Computed values

Within HISS+SOC, the (110) surface of Cs2KRhCl6 (Fm-3m) (11.2 Å film) is found to have an ionization potential of 7.3 eV.
A neutral Co antisite on the Ac site in Ac₂CoSnO₆ (C2/m) (30-atom host supercell) was studied in DFT-HSE06 (remark: not the ground state), where its theoretical energy separation between the highest filled and lowest empty states equals 0.796 eV, its total magnetic moment per cell equals 13 Bohr magnetons and its maximum site-projected spin moment equals 3.154 Bohr magnetons.
Neutral H in an interstitial position in vanadium pentoxide (Cc) (V-rich limit, 28-atom supercell) was studied in WC (remark: doubtful: it includes the strain energy of another functional's geometry), where its E_f equals -0.8 eV.
The (0001) surface of VSn2 (P6222) (4.9 Å film) was studied in HSE12, where its magnetization M equals 1.2 μB per atom.
Cd substituting for Cr in Rb2CrH5 (P4/mmm) (1 in 4) was studied in vdW-DF2 (remark: not the ground state; doubtful), where its theoretical largest energy gap near the Fermi level equals 1.425 eV.
Within HSE03, a neutral O interstitial in Hf7ZrN6 (Pm) (28-atom cell) is found to have a density of states within about 0.4 eV of the Fermi energy of 0.277 states/eV per atom.
A neutral Cd monovacancy (site 1 of 4) in Cd₄Zn₂S₅Te (Cm) (24-atom cell, chemical potentials of the pure elements) was studied in r2SCAN+D3(BJ)-ATM (remark: doubtful: it includes the strain energy of another functional's geometry), where its E_f equals 3.9 eV.
A (100)-oriented surface of BaIrGe (P4/nmm) (film thickness 10.5 Å) was studied in HISS+SOC, where its theoretical VBM–CBM gap equals 0.0 eV.
A neutral Al monovacancy (13-fold site) in Co₃CuAl₄ (P4/mmm) (32-atom cell, chemical potentials of the pure elements) was studied in LAK (remark: doubtful: it includes the strain energy of another functional's geometry), where its E_f equals 2.1 eV.
barium cuprate (P3₁21) was studied in r2SCAN+rVV10, where its density of states within about 0.4 eV of the Fermi energy equals 0.510 states/eV per atom.
Within DFT-r2SCAN, a neutral Ti antisite on the Al site (8-fold site) in TiCo₂Al₃ (P4/mmm) (24-atom host supercell) is found to have an average outward relaxation of the first-neighbor shell around the defect of 0.011 Å and a largest displacement of a host atom of 0.027 Å.
AuNiSb (F-43m) was studied in DFT-HSE06, where its theoretical VBM–CBM gap equals 0.0 eV.
Within DFT (LDA), Sr₂Ti₂Bi₂OF₂ (I4/mmm) is found to have an atomic volume of 19 Å3/atom.
Within DFT-PBEsol, Mg₂YAu (Cmcm) is found to have an atomic volume of 22 Å3/atom.
Within DFT-HSE06, Rb2TeAt6 (I4/m) is found to have a theoretical VBM–CBM gap of 1.6 eV.
A free-standing 2D crystal of SnGeTe₂ was studied in DFT-r2SCAN (remark: doubtful), where its ionization potential equals 4.3 eV.
A (11-20)-oriented surface of Zn₅S₂SeTe₂ (R3m) (film thickness 8.1 Å) was studied in HISS+SOC, where its EA equals 3.1 eV.
The (110) surface of Pd2ZnIn (Fm-3m) (8.9 Å film) was studied in DFT-HSE06, where its theoretical VBM–CBM gap equals 0.0 eV.
Within r2SCAN+rVV10, neutral C in an interstitial position in PtZn₇ (Fm-3m) (Zn-rich limit, 32-atom supercell) is found to have an E_f of 3.0 eV.
A neutral Cl monovacancy in Mn₂SCl₂ (C2/m) (30-atom host supercell) was studied in DFT (LDA), where its theoretical largest energy gap near the Fermi level equals 1.417 eV and its theoretical energy separation between the highest filled and lowest empty states equals 0.000 eV.
Within DFT-HSE06, a neutral Ti vacancy (site 8 of 8) in Ti2PtNiGe2 (Pm) (48-atom cell) is found to have a theoretical largest energy gap near the Fermi level of 0.401 eV and a theoretical energy separation between the highest filled and lowest empty states of 0.000 eV.
Within DFT-HSE06, the (001) surface of Pb2O3 (Pnma) (8.8 Å film) is found to have a theoretical VBM–CBM gap of 1.8 eV.
Within DFT-PBEsol, a (110)-oriented surface of BaCaZnAs₂ (Cmc2₁) (film thickness 4.2 Å) is found to have an EA of 2.1 eV.
Within MACE-MPA-0 (machine-learned potential), Co₂Os₂Ga (Cm) is found to have a VRH shear modulus G of 84.07 GPa, a Young's modulus (Voigt–Reuss–Hill average) of 220.8 GPa, a maximum phonon frequency at Γ (simulation cell) of 163.4 1/cm, an E_mix (ref. Os₄Ga and Co₄Ga, both I4/m) of 24.44 meV atom⁻¹, an isotropic Poisson ratio (VRH) of 0.313 and a longitudinal wave velocity of the polycrystalline aggregate of 4.566 km/s.